First-principles data

zinc-blende InP (F-43m), Cd on In's site next to Mg on In's site by hybrid DFT (HSE06) → (−1/−2) level relative to the valence band maximum 0.27 eV, (−1/−2) level's depth below the conduction band minimum 1.08 eV
CaCu2S2 (P-3m1, trigonal), Li replacing Ca (Li(Ca)) by hybrid DFT (HSE06) → (0/−1) level relative to the valence band maximum 0.07 eV, (0/−1) level's depth below the conduction band minimum 2.35 eV
CuGaSeS (I212121), Fe on Cu's site by hybrid DFT (HSE06) → (+1/0) level relative to the valence band maximum 1.23 eV, (+1/0) level's depth below the conduction band minimum 0.51 eV
SrAu2S2 (I4_1/amd, tetragonal), La replacing Sr (La(Sr)) by DD-RSH-CAM → (+1/−1) level relative to the valence band maximum 2.78 eV, (+1/−1) level's depth below the conduction band minimum 0.18 eV
InGaZnO4 (P2/m, monoclinic), complex of Al replacing Ga and N replacing O (Al(Ga)–N(O)), atomically ordered alloy by PBE0 → (+2/0) level relative to the valence band maximum 1.48 eV, (0/−1) level relative to the valence band maximum 2.63 eV
NdMoO4Br (P-1, triclinic), Br monovacancy (V(Br)), Wyckoff 2i, at 0.24 0.03 0.48 in direct coordinates by DD-RSH-CAM (remark: further charges may be stable; 4f levels left out) → (+1/0) level relative to the valence band maximum 2.82 eV, (+1/0) level's depth below the conduction band minimum 1.48 eV
chalcopyrite AgAlTe2, Si replacing Al (Si(Al)) by r2SCAN+rVV10 with HSE06 band edges (remark: further charges may be stable) → (+1/−1) level relative to the valence band maximum 1.35 eV, (+1/−1) level's depth below the conduction band minimum 0.77 eV
ZrSnF6 (P2/c, monoclinic), Sn on the Zr site (Sn(Zr)) by r2SCAN+rVV10 with HSE06 band edges (remark: further charges may be stable) → (0/−2) level relative to the valence band maximum 2.82 eV, (0/−2) level's depth below the conduction band minimum 2.21 eV
BaHfN2 (P4/nmm), Ba on Hf's site by hybrid DFT (HSE06) → (+4/+3) level relative to the valence band maximum 0.24 eV, (+4/+3) level's depth below the conduction band minimum 2.04 eV, (−1/−2) level relative to the valence band maximum 1.44 eV, (−1/−2) level's depth below the conduction band minimum 0.85 eV
2H-WSe2 (P63/mmc), N on Se's site next to P on Se's site by DFT (r2SCAN) → (0/−1) level relative to the valence band maximum 0.26 eV
Sr2NF (Fd-3m, cubic), Li replacing Sr (Li(Sr)) by r2SCAN with HSE06 band edges (remark: further charges may be stable) → (0/−1) level relative to the valence band maximum 0.76 eV
BiSc(BO3)2 (R-3, rhombohedral), O monovacancy (V(O)) by DD-RSH-CAM (remark: further charges may be stable) → (+2/0) level relative to the valence band maximum 4.17 eV, (+2/0) level's depth below the conduction band minimum 2.18 eV
Ba2LaNbO6 (C2/m, monoclinic), N replacing O (N(O)), crystallographic position 8j, x/a = 0.04, y/b = 0.27, z/c = 0.32 by DD-RSH-CAM (remark: further charges may be stable) → (+3/+2) level relative to the valence band maximum 2.44 eV, (+3/+2) level's depth below the conduction band minimum 3.30 eV, (+2/+1) level relative to the valence band maximum 2.73 eV, (+2/+1) level's depth below the conduction band minimum 3.01 eV, (+1/−1) level relative to the valence band maximum 2.85 eV, (+1/−1) level's depth below the conduction band minimum 2.89 eV
beta-MgMoO4, Nb replacing Mo (Nb(Mo)), Wyckoff 4i, at 0.27 0 0.91 in direct coordinates by r2SCAN with HSE06 band edges → (0/−1) level relative to the valence band maximum 2.02 eV, (0/−1) level's depth below the conduction band minimum 3.17 eV
Ag2HgGeTeS3 (Cm, monoclinic), S monovacancy (V(S)), 4b (0.35, 0.28, 0.23) by hybrid DFT (HSE06) (remark: further charges may be stable) → (+2/0) level relative to the valence band maximum 0.20 eV, (+2/0) level's depth below the conduction band minimum 0.60 eV
hexagonal GeO2, complex of Hf replacing Ge and Si replacing Ge (Hf(Ge)–Si(Ge)) by PBE0 → (+1/0) level relative to the valence band maximum 0.54 eV
Ca2Al2O5 (Ima2, orthorhombic), Ca monovacancy (V(Ca)) by hybrid DFT (HSE06) → (−1/−2) level relative to the valence band maximum 0.80 eV, (−1/−2) level's depth below the conduction band minimum 4.55 eV
c-Si, substitutional N atom (N(Si)) by hybrid DFT (HSE06) → (+1/0) level relative to the valence band maximum 0.47 eV, (+1/0) level's depth below the conduction band minimum 0.68 eV, (0/−1) level relative to the valence band maximum 0.93 eV, (0/−1) level's depth below the conduction band minimum 0.22 eV; vs experiment: Si (Fd-3m): defect level below the conduction band = 0.045 eV (for N, donor, electrical), defect level below the conduction band = 0.045 eV (for N, donor, implanted nitrogen)
4H-SiC, complex of Ga replacing Si and an O interstitial defect (Ga(Si)–O(i)) by DFT (r2SCAN) → (+1/0) level relative to the valence band maximum 0.20 eV, (0/−1) level relative to the valence band maximum 1.26 eV, (−1/−3) level relative to the valence band maximum 2.33 eV
monoclinic HfO2 (P2_1/c, monoclinic), complex of Mg replacing Hf and S replacing O (Mg(Hf)–S(O)) by PBE0 (remark: Mg_Hf–S_O(+4) may not be converged) → (+4/+2) level relative to the valence band maximum 1.71 eV
Hf3O3N2 (Cm, monoclinic), H interstitial defect (H(i)) by hybrid DFT (HSE06) (remark: further charges may be stable) → (+1/−1) level relative to the valence band maximum 2.85 eV, (+1/−1) level's depth below the conduction band minimum 1.70 eV
CdPdF6 (R-3, rhombohedral), Ag replacing Cd (Ag(Cd)) by r2SCAN with HSE06 band edges → (0/−1) level relative to the valence band maximum 2.68 eV, (0/−1) level's depth below the conduction band minimum 1.41 eV
monoclinic ZrO2 (P2_1/c, monoclinic), C replacing O (C(O)), on the 4e position, fractional coordinates 0.43, 0.17, 0.66 by hybrid DFT (HSE06) (remark: further charges may be stable) → (+4/+3) level relative to the valence band maximum 2.52 eV, (+4/+3) level's depth below the conduction band minimum 2.74 eV, (+3/+2) level relative to the valence band maximum 3.07 eV, (+3/+2) level's depth below the conduction band minimum 2.19 eV, (+2/+1) level relative to the valence band maximum 3.08 eV, (+2/+1) level's depth below the conduction band minimum 2.18 eV
AgCuHgGeS4 (I-4, tetragonal), F replacing S (F(S)) by hybrid DFT (HSE06) → (+1/0) level relative to the valence band maximum 1.04 eV, (+1/0) level's depth below the conduction band minimum 0.00 eV
Mg2(SeO3)F2 (Pnma, orthorhombic), O on the F site (O(F)) by r2SCAN with HSE06 band edges → (+1/0) level relative to the valence band maximum 1.66 eV, (+1/0) level's depth below the conduction band minimum 5.15 eV, (0/−1) level relative to the valence band maximum 2.59 eV, (0/−1) level's depth below the conduction band minimum 4.22 eV
Cd3BeTe4 (I-42m, tetragonal), Te on the Cd site (Te(Cd)), Wyckoff position 2a (0, 0, 0) by hybrid DFT (HSE06) (remark: further charges may be stable) → (+2/+1) level relative to the valence band maximum 0.01 eV, (+2/+1) level's depth below the conduction band minimum 2.06 eV, (+1/0) level relative to the valence band maximum 0.37 eV, (+1/0) level's depth below the conduction band minimum 1.70 eV, (0/−2) level relative to the valence band maximum 1.47 eV, (0/−2) level's depth below the conduction band minimum 0.60 eV
MgGe2O5 (P-1), Cl on O's site, site 2i at 0.31 0.36 0.62 by hybrid DFT (HSE06) (remark: further charges may be stable) → (+1/−1) level relative to the valence band maximum 4.54 eV, (+1/−1) level's depth below the conduction band minimum 0.12 eV
BaCaMgAsP (Cmc2_1, orthorhombic), O replacing As (O(As)) by r2SCAN+rVV10 with HSE06 band edges (remark: further charges may be stable) → (+1/0) level relative to the valence band maximum 1.29 eV, (+1/0) level's depth below the conduction band minimum 0.02 eV
CaAgSb (Pnma, orthorhombic), Ho replacing Ca (Ho(Ca)) by r2SCAN with HSE06 band edges (remark: further charges may be stable; 4f levels left out) → (+1/0) level relative to the valence band maximum 0.40 eV, (+1/0) level's depth below the conduction band minimum 0.02 eV
LiAsSe2 (Cc), Li on As's site by r2SCAN with HSE06 band edges (remark: further charges may be stable) → (+2/0) level relative to the valence band maximum 0.28 eV, (+2/0) level's depth below the conduction band minimum 1.01 eV, (0/−2) level relative to the valence band maximum 0.87 eV, (0/−2) level's depth below the conduction band minimum 0.41 eV
alpha-quartz SiO2, O monovacancy (V(O)) by hybrid DFT (HSE06) (remark: at or just beyond a band edge in HSE06) → (−1/−2) level relative to the valence band maximum 8.12 eV, (−1/−2) level's depth below the conduction band minimum -0.34 eV
YScO3 (P6_3cm, hexagonal), H interstitial defect (H(i)) by r2SCAN with HSE06 band edges (remark: further charges may be stable) → (+1/−1) level relative to the valence band maximum 3.08 eV, (+1/−1) level's depth below the conduction band minimum 1.79 eV